{"formula": "bare Co(0001)", "case": "reaction MoCl5 → MoCl4* + Cl* at a full inhibitor layer of acetylacetone (enol) (bound by Hacac → C5H7O2* + ½ H2; 2.7 per nm²), 1.47 nm² cell, gas at 10 Pa", "xc": "transition-state theory on rev-vdW-DF2//r²SCAN+rVV10", "remark": "not checked against measurements; a product has no bond to the surface, and might desorb; each molecule is taken to wait as the bound ion; from a constrained structure, not a true saddle; the adsorbed precursor is ionized, so this holds only at about one per cell; the product can fall back, so it assumes a further step that takes 1 s; the top may be a constrained point on the way into the layer; with estimated vibrations", "log10 of the site-normalised net rate (s⁻¹) at 250 °C, parallel reactions not considered": -4.2, "log10 of the site-normalised net rate (s⁻¹) at 400 °C, parallel reactions not considered": -6.4, "log10 of the site-normalised net rate (s⁻¹) at 550 °C, parallel reactions not considered": -7.8}
{"formula": "interstitial H near the interface of amorphous ZrO2 on amorphous Al2O3", "case": "5.8 Å into the amorphous ZrO2 from interface 2, bonded to 1 O at charge +1, bonded to 2 Zr at charge -1", "xc": "TASK", "remark": "one site in one model; a metastable level in HSE06; the H stays a proton, with its electrons on the stack's own atoms; the same calculation in HSE06 missed its lab check", "trap energy ET − EV for the 0/-1 transition, with respect to the a-ZrO₂ valence band [eV]": 2.38}
{"formula": "pristine iridium (111) substrate", "case": "C atom (bonded to 3 H and N; one of 8 alike) of intact adsorbed Ti(NMe2)4, adsorption density 0.98 nm⁻²", "xc": "r²SCAN ΔSCF on r²SCAN+rVV10 geometries", "remark": "not checked against measurements", "C 1s binding energy shift with respect to C bound to 3 H and one N in gas-phase TDMAT (work function of the adsorbate-free surface added) [eV]": -0.10, "initial-state part of the C 1s shift (relative to C bonded to 3 H and N in gaseous Ti(NMe2)4, after adding the adsorbate-free surface's work function) [eV]": 2.13, "final-state (screening) part of the C 1s shift (relative to C bonded to 3 H and N in gaseous Ti(NMe2)4, after adding the adsorbate-free surface's work function) [eV]": -2.23}
{"formula": "V_O + H near the interface of a-Al₂O₃ on a-InGaZnO₄", "case": "2.0 Å into the a-Al₂O₃ from interface 2", "xc": "HSE", "remark": "one site in one model; the passivant doesn't stay bonded at the defect", "total spin magnetization in charge state +3 [Bohr magnetons]": 0.00, "closest-neighbor bond length of the H atom, to O, charge state +3 [Å]": 0.957, "intrinsic atomic orbital (IAO) partial charge of H in charge state +3 [e]": 0.40}
{"formula": "alpha-quartz SiO2", "sg": "P3221", "case": "Al on Si's site, charge +1, spin 1, about C2 symmetry, nucleus: Si with 4 O at 1.60 to 1.63 Å, 3.87 Å from the atom with the most spin, mean of 2 alike", "xc": "r²SCAN on HSE06 geometries", "remark": "HSE06, which gave the structure, may spread the hole too far; the isotropic part lacks core polarization", "isotropic hyperfine constant a(²⁹Si) [MHz]": 2.78, "anisotropic ²⁹Si hyperfine constant b (A∥ = a + 2b) [MHz]": -0.22}
{"formula": "pristine copper (111) substrate", "case": "surface Cu atom (bonded to 9 Cu, and to Al of the adsorbate; 0.1 Å below the adsorbate-free surface's top heavy atom) beside intact adsorbed AlCl3, adsorption density 1.14 nm⁻²", "xc": "r²SCAN+rVV10", "shortest Cu–Cu bond length [Å]": 2.46, "longest Cu–Cu bond length [Å]": 2.53, "copper–aluminum bond distance to the adsorbate [Å]": 2.46}
{"formula": "CHCHCHCCH* → CHCHCHC* + CH* on Si-terminated CoSi₂(111)", "xc": "harmonic transition-state theory on rev-vdW-DF2", "remark": "this method missed its lab check on barriers; the surface itself rearranges", "decadic logarithm of the forward rate coefficient in s⁻¹ at 200 °C": -8.5, "decadic logarithm of the forward rate coefficient in s⁻¹ at 300 °C": -4.7, "decadic logarithm of the forward rate coefficient in s⁻¹ at 400 °C": -2.0, "log₁₀(k_−1/s⁻¹), reverse step, per site with θ = 1 for each reacting adsorbate, T = 300 °C": 7.9}
{"formula": "polar Pca2₁ ZrO₂ containing Pb on 3.12% of cation sites together with compensating O-site vacancies on 1.56% of O sites", "case": "no applied stress, random alloy modelled by one Zr₃₁PbO₆₃ SQS, single-domain, axis convention: 1 the longest axis, 3 parallel to P on the fluorite-referenced branch", "xc": "LDA", "remark": "not checked against measurements", "piezoelectric tensor component e33 [C/m²]": -1.72, "piezoelectric tensor component e31 [C/m²]": -1.22, "piezoelectric tensor component e32 [C/m²]": -1.88, "piezoelectric tensor component e15 [C/m²]": -0.17, "piezoelectric tensor component e24 [C/m²]": 0.75}
{"formula": "a-InGaZnO₄ model prepared by cooling at 3 K/ps", "case": "O atom (bonded to 1 In, 1 Ga and 1 Zn; to 1 In, 1 Ga and 2 Zn without the defect; 2.62 Å from the defect) at interstitial H (charge -1; as H on metal; nearest metals Zn at 1.6 Å, Zn at 1.7 Å, Ga at 2.7 Å, In at 2.9 Å and In at 3.3 Å)", "xc": "r²SCAN", "remark": "such values missed their lab check; a learned potential made the glass; usually not the lowest form at this charge", "¹⁷O NMR quadrupolar coupling parameter C_Q [MHz]": 5.35, "asymmetry parameter η of the electric field gradient tensor": 0.37}
{"formula": "HCO adsorbed on Rh(111) with an C precoverage of 4.0 nm⁻²", "case": "surface cell area 1.01 nm²", "xc": "rev-vdW-DF2", "remark": "this method missed its lab check on clean surfaces; an adsorbed state may be short-lived", "shift in adsorption energy vs. the clean surface (positive if weaker) [eV]": 0.22}
{"formula": "tetragonal (P42/nmc) Hf₀.₅Zr₀.₅O₂ doped with 6.25 at.% Sn (cation basis)", "case": "cell and ions relaxed to zero stress, single Hf₁₅Zr₁₅Sn₂O₆₄ SQS cell", "xc": "HSE06 on r²SCAN+rVV10 geometries", "remark": "the same calculation in r2SCAN+rVV10 missed its lab check", "energy relative to the polar orthorhombic Pca2_1 phase [meV per formula unit]": 48.4}
{"formula": "the reaction 23 NiSi(s) + Ni(Me-amd)2(g) → 12 Ni2Si(s) + Si3N4(s) + 8 SiC(s) + 9 H2(g)", "case": "Me-amd: N,N'-dimethylacetamidinate", "xc": "RPBE//rev-vdW-DF2", "remark": "this method missed its lab check, putting depositions too far uphill", "E_elec(products) − E_elec(reactants) [eV]": -4.71, "ΔrG at 200 °C, pi = 1 bar for every gas [eV]": -10.17, "ΔrG at 300 °C, pi = 1 bar for every gas [eV]": -10.93, "ΔrG at 400 °C, pi = 1 bar for every gas [eV]": -11.68}